Simulation summary

Within PBEsol+DMFT, In replacing Al in Heusler AlCo₂Ti [Fm3̄m, #225] (1/8 substitution) is found to have a largest lasting moment of a d shell in the paramagnet of 0.392 μB and a largest instantaneous moment of a d shell of 1.583 μB.

Within HISS, ZnAl3 [P4/mmm] (remark: doubtful) is found to have a mean Fermi velocity of 12.17 10⁵ m/s.

A (110) film of Bi₂GaIn (ca. 13 Å thick, in the ordered crystal's own setting, outermost Bi sites occupied by P) was studied in DFT-HSE06, where its calculated band gap equals 0.0 eV.

A neutral P antisite on the Al site (site 2 of 3) in Al₆P₅Sb [C2, #5] (calculated in a cell of 36 atoms) was studied in DFT-PBEsol, where its calculated widest gap near the Fermi level equals 0.751 eV and its calculated gap between filled and empty levels equals 0.089 eV.

Within PET-OMat-S (machine-learned potential), AgSr₄ [I4/m, #87] is found to have an elastic constant C44 of 6.20 GPa, a Poisson's ratio (Hill average) of 0.315, a longitudinal speed of sound in a polycrystal of 2.628 km/s, a transverse speed of sound in a polycrystal of 1.367 km/s and an elastic Debye temperature of 128.0 K.

Within optB88-vdW, Sn substituting for Al in BaZn3Al4 [P4/mmm] (1 in 16) (remark: doubtful: it includes the strain energy of another functional's geometry) is found to have a substitution energy of 0.2 eV.

Within DFT-r2SCAN, the (112̄0) surface plane of BiCuSr [R3m, #160] (film 4.6 angstroms in thickness) is found to have a mean distance to the nearest neighbour of 2.821 Å, a distance between the film's outermost nuclei of 3.915 Å and a shortest distance between two atoms of 2.592 Å.

Ba4Bi7Sb [P2/m] was studied in DFT-r2SCAN, where its density of states within about 0.4 eV of the Fermi level equals 0.437 states/eV per atom, its highest zone-centre vibration of the computed cell equals 116.7 cm⁻¹, its Poisson's ratio (Hill average) equals 0.406, its longitudinal speed of sound in a polycrystal equals 2.451 km/s, its transverse speed of sound in a polycrystal equals 0.977 km/s and its elastic Debye temperature equals 99.53 K.

Within AM05, the (100) surface plane of ZnNiPt₂ [I4/mmm, #139] (film 9.7 angstroms in thickness) (remark: doubtful: it includes the strain energy of another functional's geometry) is found to have a surface energy of 2.3 J/m2.

Within DFT-PBEsol, the (100) surface of NaBaAgSnSe4 [I-4] (7.4 Å film) is found to have an ionization energy of 5.4 eV.

Within OFR2, Pd replacing Co (site 1 of 3) in Co₄WNb [P3̄m1, #164] (1/24 substitution) is found to have a density of states within about 0.4 eV of the Fermi level of 1.470 states/eV per atom.

The (110) surface plane of Zn₂Cs₂STe₂ [C2/m, #12] (film 8.2 angstroms in thickness) was studied in DFT-r2SCAN, where its ionization energy equals 4.0 eV.